Computed values

Q: What does DFT (PBEsol) give for NiCo3Mn3 (I4mm) (remark: not the ground state)?
A: The ΔHf is 0.01 eV/atom.

Task: estimate the r2SCAN meta-GGA result for Al5Cu3NiPt (P4mm).
Answer: incompressibility 154 GPa

Q: What does PBEsol+DMFT give for MnFeS3 (P21/m)?
A: The largest long-lived d-shell local moment in the paramagnetic state is 2.383 μB and the max. instantaneous d moment is 2.831 μB.

Task: estimate the r²SCAN+D3(BJ) result for Nb2TaHfS8 (C2/m).
Answer: volume 20.0 Å³/atom